We ran r²SCAN on Y4CoBi (P21/c) and found that its DOS(E<sub>F</sub>) is 0.41 per eV per atom.
When orthorhombic Y<sub>2</sub>CoRuGa (Imm2) is calculated with r²SCAN, the Curie point is 334 K.
When rhombohedral CsSb(PO<sub>4</sub>)<sub>2</sub> (R-3) is calculated with HSE, the computed E<sub>gap</sub> is 5.25 eV.
When orthorhombic SrNi<sub>2</sub>Rh (Pmmn) is calculated with r²SCAN, the Sr 4d PDOS at E<sub>F</sub> (states/eV/Sr atom) is 0.16, the Ni 3d PDOS at E<sub>F</sub> (states/eV/Ni atom) is 1.08 and the Rh 4d PDOS at E<sub>F</sub> (states/eV/Rh atom) is 1.29.
When rhombohedral CuTaO<sub>3</sub> (R-3) is calculated with r²SCAN, the volume per atom is 11.6 Å³ per atom.
We ran r²SCAN+U on trigonal K<sub>3</sub>CaNi<sub>2</sub>F<sub>9</sub> (P-3m1) and found that its mean atomic spin moment of nickel including its induced spin density is 2 μ_B.
We ran r²SCAN with spin–orbit coupling on hexagonal phosphorus triiodide (PI<sub>3</sub>) (P6<sub>3</sub>) and found that its SOC-induced valence-band spin splitting is 130 meV and its magnitude of the conduction-band spin splitting is 34 meV.
We ran r²SCAN+rVV10 on monoclinic Rb<sub>2</sub>UPu<sub>2</sub>S<sub>6</sub> (C2/m) and found that its ΔH<sub>f</sub> is -1.91 eV/atom.
When CsKMg2As2 (P4mm) is calculated with r²SCAN with spin–orbit coupling, the SOC-induced valence-band spin splitting is 0.00 meV, the magnitude of the conduction-band spin splitting is 0.00 meV and the spin-splitting coefficient α for conduction electrons is 0.08 eV Å.
When orthorhombic Zr<sub>3</sub>NiPt<sub>2</sub>ZnGa<sub>2</sub> (Amm2) is calculated with r²SCAN, the Ni-site V<sub>zz</sub> is 3.58 ×10²¹ V/m², the EFG asymmetry (Ni) is 0.77, the absolute value of eQV_zz/h at the nickel nucleus is 14.0 MHz, the max. NQR freq. (Ni) is 7.68 MHz, the Zn-site V<sub>zz</sub> is -1.54 ×10²¹ V/m² and the EFG asymmetry (Zn) is 0.95.
We ran r²SCAN+rVV10 on triclinic C<sub>8</sub>H<sub>10</sub>Br<sub>2</sub>N<sub>6</sub>Zn (P-1) and found that its electron mass parallel to the a-axis is 1.9 m_e and its electron effective mass at 10° from the normal to the ac plane is 40 m_e.
When NiAs-type PtSb is calculated with r²SCAN, the Sb-site V<sub>zz</sub> is 1.41 ×10²¹ V/m², the EFG asymmetry (Sb) is 0.00, the absolute value of eQV_zz/h at the antimony nucleus is 18.5 MHz and the max. NQR freq. (Sb) is 5.55 MHz.
We ran r²SCAN on monoclinic Sc<sub>6</sub>SnP<sub>2</sub>Se<sub>3</sub> (C2/m) and found that its number of 3d electrons per scandium atom in filled states is 1.8, its mean energy of the filled scandium 3d states measured from the Fermi level is -3.01 eV, its number of 5s electrons per tin atom in filled states is 1.4, its mean energy of the filled tin 5s states measured from the Fermi level is -7.69 eV, its number of 5p electrons per tin atom in filled states is 3.3 and its mean energy of the filled tin 5p states measured from the Fermi level is -2.02 eV.
When the 121Sb Mössbauer spectrum of CsSb2F7 (C2/c) is calculated with r²SCAN, the Sb IS vs. InSb is -5.91 mm/s, the Sb quadrupole interaction eQV_zz is 15.43 mm/s, the Sb-site V<sub>zz</sub> is -35.2 ×10²¹ V/m² and the EFG asymmetry (Sb) is 0.19.
When triclinic C<sub>8</sub>H<sub>10</sub>Br<sub>3</sub>NO<sub>8</sub>Pb (P-1) is calculated with r²SCAN+rVV10, the electron effective mass for density of states calculations is 3.7 m_e, the conduction band effective density of states N<sub>c</sub> at 300 K is 1.8e+20 cm^-3, the energy separation to the next conduction band is 0.00 eV, the hole effective mass m<sub>p</sub>* is 6.4 m_e, the effective hole mass for density of states calculations is 6.4 m_e and the effective valence band density of states (300 K) is 4e+20 cm^-3.
When NdCrOSe2 (C2/m) is calculated with r²SCAN, the number of 5d electrons per neodymium atom in filled states is 1.4, the mean energy of the filled neodymium 5d states measured from the Fermi level is -4.13 eV, the number of 3d electrons per chromium atom in filled states is 4.5, the mean energy of the filled chromium 3d states measured from the Fermi level is -2.78 eV, the number of 2p electrons per oxygen atom in filled states is 4.9 and the mean energy of the filled oxygen 2p states measured from the Fermi level is -4.51 eV.
We ran r²SCAN on orthorhombic Y<sub>2</sub>Zn<sub>3</sub>Ga<sub>5</sub> (Ibam) and found that its mean net atomic charge of Y from Bader analysis is 1.65 e, its mean net atomic charge of Zn from Bader analysis is -0.37 e and its mean net atomic charge of Ga from Bader analysis is -0.44 e.
We ran r²SCAN on monoclinic Sr<sub>2</sub>GaGe<sub>3</sub> (Cm) and found that its Sr 4d PDOS at E<sub>F</sub> (states/eV/Sr atom) is 0.32, its Ga 4s PDOS at E<sub>F</sub> (states/eV/Ga atom) is 0.045, its Ga 4p PDOS at E<sub>F</sub> (states/eV/Ga atom) is 0.36, its Ge 4s PDOS at E<sub>F</sub> (states/eV/Ge atom) is 0.019 and its Ge 4p PDOS at E<sub>F</sub> (states/eV/Ge atom) is 0.24.
We ran r²SCAN+U on triclinic MgNi<sub>2</sub>O<sub>4</sub> (P-1) and found that its mean net atomic charge of Mg from Bader analysis is 1.75 e, its mean net atomic charge of Ni from Bader analysis is 1.37 e and its mean net atomic charge of O from Bader analysis is -1.13 e.
We ran r²SCAN on orthorhombic Zr<sub>3</sub>CoIr<sub>2</sub>Ga<sub>2</sub>Al (Amm2) and found that its computed E<sub>gap</sub> is 0.00 eV.
We ran r²SCAN on monoclinic BaCm<sub>2</sub>Si<sub>3</sub>O<sub>10</sub> (P2<sub>1</sub>/m) and found that its total magnetic moment is 0.00 μB per formula unit.
We ran r²SCAN+rVV10 on trigonal Cs<sub>3</sub>H<sub>2</sub>Br (P-3m1) and found that its mean Bader basin volume V<sub>Bader</sub> of Cs is 42.0 Å3, its mean Bader basin volume V<sub>Bader</sub> of H is 21.3 Å3 and its mean Bader basin volume V<sub>Bader</sub> of Br is 46.2 Å3.
When tetragonal Sc2ZrInO (P4/mmm) is calculated with r²SCAN, the ρλ figure of merit along the worst transport axis is 18.4 ×10⁻¹⁶ Ω m² and the transport spin polarization P<sub>t</sub> is -31 %.
We ran r²SCAN on orthorhombic Ba<sub>5</sub>Sr<sub>3</sub> (Cmmm) and found that its K is 10.0 GPa.
When rhombohedral Gd<sub>6</sub>BCl<sub>12</sub> (R-3) is calculated with r²SCAN+rVV10, the number of 3p electrons per chlorine atom in filled states is 5.4 and the Cl 3p-band center vs. VBM (occupied states) is -5.22 eV.
When Cu2SiTe3 (Fdd2) is calculated with r²SCAN+rVV10, the electron mass parallel to the a-axis is 0.26 m_e, the m<sub>e</sub>* along c is 0.36 m_e and the b-axis electron effective mass is 0.67 m_e.
When monoclinic KNpCl<sub>5</sub> (C2/c) is calculated with r²SCAN+rVV10, the ΔH<sub>f</sub> is -2.22 eV/atom.
When hexagonal HfFeGe (P-62m) is calculated with r²SCAN, the slope of ln(magnetic moment) vs. ln(volume) is 1.86 and the K is 145 GPa.
We ran r²SCAN on trigonal Np<sub>2</sub>AsH<sub>2</sub>S (P-3m1) and found that its ΔH<sub>f</sub> is -1.25 eV/atom.
We ran r²SCAN+rVV10 on monoclinic SbAsF<sub>8</sub> (P2<sub>1</sub>/m) and found that its electron effective mass for density of states calculations is 1.1 m_e, its conduction band effective density of states N<sub>c</sub> at 300 K is 2.8e+19 cm^-3, its energy separation to the next conduction band is 0.41 eV, its hole effective mass m<sub>p</sub>* is 3.4 m_e, its effective hole mass for density of states calculations is 3.8 m_e and its effective valence band density of states (300 K) is 1.9e+20 cm^-3.
We ran r²SCAN on tetragonal BaTa<sub>5</sub>O<sub>8</sub> (P4/m) and found that its volume-normalised absorption cross-section of a small spherical particle in water over 400–700 nm is 13 μm²/μm³ and its volume-normalised absorption cross-section of a small spherical particle in water over 700–1350 nm is 4.6 μm²/μm³.
We ran r²SCAN on tetragonal CaAg<sub>3</sub>Au (I4mm) and found that its reflectivity (450 nm) is 61 %, its reflectivity (550 nm) is 72 %, its reflectivity (633 nm) is 71 % and its reflectivity (650 nm) is 69 %.